amorphous Al0.9Si0.1O1.55 on 4H-SiC
functional: r2SCAN with hybrid band edges
remark: a learned potential made the glass; this method failed a lab check: barrier for electrons
conduction-band edge of the insulator above that of the semiconductor: 1.219 eV

MgGa2/F-terminated diamond(111) contact
functional: r2SCAN with HSE06 band edges
remark: this method failed its lab check
n-type SBH: 0.20 eV
p-type SBH: 5.10 eV

P6_3/mmc Tb(0001) contact on P6_3mc ZnS(10-10) [4H polytype]
functional: r2SCAN+rVV10 with HSE06 band edges
remark: this method failed a lab check: a barrier's change between two metals on one substrate; 4f levels left out
n-type SBH: 0.47 eV
p-type SBH: 2.98 eV

Zr2Ni/CdTe(001) contact
functional: r2SCAN with HSE06 band edges
remark: this method failed its lab check
n-type SBH: 0.26 eV
p-type SBH: 0.98 eV

P4/mbm Hf3Ge2(100) on Pmn21 Cu2CdSiSe4(010)
functional: r2SCAN+rVV10 with HSE06 band edges
remark: this method failed a lab check: a barrier's change between two metals on one substrate
n-type SBH: 0.47 eV
p-type SBH: 1.11 eV

TiPt8/ZnO(000-1) contact
functional: r2SCAN with HSE06 band edges
remark: this method failed its lab check
n-type SBH: 0.62 eV
p-type SBH: 1.88 eV

P6/mmm YSi2(10-11) contact on Pnma YScO3(100)
functional: r2SCAN+rVV10 with HSE06 band edges
remark: this method failed a lab check: a barrier's change between two metals on one substrate
n-type SBH: 2.04 eV
p-type SBH: 4.26 eV

NiAl(110) coating on BaF2(110)
functional: r2SCAN+rVV10 with HSE06 band edges
n-type SBH: 2.78 eV

PdGa5/AlGaAs2(110) contact
functional: r2SCAN with HSE06 band edges
remark: this method failed its lab check
n-type SBH: 1.13 eV
p-type SBH: 0.61 eV

Al_Ge or Al_Si substitutional defect at the CoSi2(001)/Si0.5Ge0.5(001) interface, impurity sheet density 1.62×10¹⁴ cm⁻²
functional: hybrid DFT (HSE06)
remark: an idealized interface; the same calculation in r2SCAN failed its lab check
ΦBn: 0.77 eV
barrier height for hole injection from the contact: 0.16 eV

MoSi2/Ge(001) contact
functional: r2SCAN with HSE06 band edges
n-type SBH: 0.68 eV
p-type SBH: -0.03 eV

P6_422 TaSi2(10-11) contact on I-4 ZnGa2S4(100)
functional: r2SCAN+rVV10 with HSE06 band edges
remark: this method failed a lab check: a barrier's change between two metals on one substrate
n-type SBH: 1.55 eV
p-type SBH: 2.02 eV

P-62m TaN(10-10) on C2/c LuNbO4(110)
functional: r2SCAN+rVV10 with HSE06 band edges
remark: this method failed a lab check: a barrier's change between two metals on one substrate
n-type SBH: 1.53 eV
p-type SBH: 3.67 eV

ML MoSi2N4 supported on Zn(10-10)
functional: r2SCAN+rVV10 with HSE06 band edges
remark: this method failed a lab check: a barrier's change between two contacts, against spectra
n-type SBH: 0.605 eV
p-type SBH: 1.772 eV

ML InSe supported on Cu(111)
functional: r2SCAN+rVV10 with HSE06 band edges
remark: this method failed a lab check: a barrier's change between two contacts, against spectra
n-type SBH: 0.264 eV
p-type SBH: 2.148 eV

Pm-3m YbIn(100) contact on P-4m2 AlInAs2(001) [zincblende (100)]
functional: r2SCAN+rVV10 with HSE06 band edges
remark: this method failed a lab check: a barrier's change between two metals on one substrate
n-type SBH: 0.34 eV
p-type SBH: 1.06 eV

Fm-3m Cu(110) on P-3m1 SrZn2P2(0001)
functional: r2SCAN+rVV10 with HSE06 band edges
remark: this method failed a lab check: a barrier's change between two metals on one substrate
n-type SBH: 0.65 eV
p-type SBH: 0.80 eV

Fm-3m Ir(111) contact on Aea2 Si2CN4(100)
functional: r2SCAN+rVV10 with HSE06 band edges
remark: this method failed a lab check: a barrier's change between two metals on one substrate
n-type SBH: 3.51 eV
p-type SBH: 2.25 eV

Pnma NiSi(001) contact on I4/mmm Ca4Bi2O(001)
functional: r2SCAN+rVV10 with HSE06 band edges
remark: this method failed a lab check: a barrier's change between two metals on one substrate
n-type SBH: 0.73 eV
p-type SBH: 0.19 eV

PtPb4 on diamond(001)
functional: r2SCAN with HSE06 band edges
remark: this method failed its lab check
n-type SBH: 4.40 eV
p-type SBH: 0.90 eV

I4/mmm Pt2Si(101) on P21/m PbTi3O7(100)
functional: r2SCAN+rVV10 with HSE06 band edges
remark: this method failed a lab check: a barrier's change between two metals on one substrate
n-type SBH: 1.42 eV
p-type SBH: 1.87 eV

ML MoSSe (Se side down) supported on HfTe2
functional: r2SCAN+rVV10 with HSE06 band edges
remark: this method failed a lab check: a barrier's change between two contacts, against spectra
n-type SBH: 1.207 eV
p-type SBH: 0.74 eV

C49-TiSi2(021)/Si(110):Sn_Si, interface site, impurity sheet density 1.19×10¹⁴ cm⁻²
functional: DFT (r2SCAN)
remark: an idealized interface; this method failed its lab check
ΦBn: 0.38 eV
barrier height for hole injection from the contact: 0.40 eV

Mo3Si on BAs(110)
functional: r2SCAN with HSE06 band edges
remark: this method failed a lab check: a barrier's change between two contacts on one III–V crystal; this method failed a lab check: a barrier's change between two nitrides or other such compounds on Si or Ge
n-type SBH: 1.33 eV
p-type SBH: 0.43 eV

Ru(0001) coating on tetragonal zirconia-structured ZrO2(001)
functional: r2SCAN+rVV10 with HSE06 band edges
n-type SBH: 1.64 eV

Au(111) coating on baddeleyite-structured ZrO2(111)
functional: r2SCAN+rVV10 with HSE06 band edges
n-type SBH: 1.98 eV
observed: Au on ZrO2: Schottky barrier for electrons = 3.5 eV (ALD film on (100) Si, internal photoemission)

La3Se4 on Ge(001)
functional: r2SCAN with HSE06 band edges
remark: this method failed its lab check
n-type SBH: 0.24 eV
p-type SBH: 0.41 eV

P6_422 TaSi2(10-11) contact on Cmcm InPO4(011)
functional: r2SCAN+rVV10 with HSE06 band edges
remark: this method failed a lab check: a barrier's change between two metals on one substrate
n-type SBH: 1.09 eV
p-type SBH: 3.43 eV

Cu(111) coating on BaWO4(001)
functional: r2SCAN+rVV10 with HSE06 band edges
n-type SBH: 2.09 eV

AuPb2/GaN(000-1) contact
functional: r2SCAN with HSE06 band edges
remark: this method failed its lab check
n-type SBH: 1.98 eV
p-type SBH: 1.17 eV

Mo(110) coating on Si2N2O(110)
functional: r2SCAN+rVV10 with HSE06 band edges
n-type SBH: 3.72 eV

V3Ge/ZnTe(001) contact
functional: r2SCAN with HSE06 band edges
remark: this method failed its lab check
n-type SBH: 1.77 eV
p-type SBH: 0.19 eV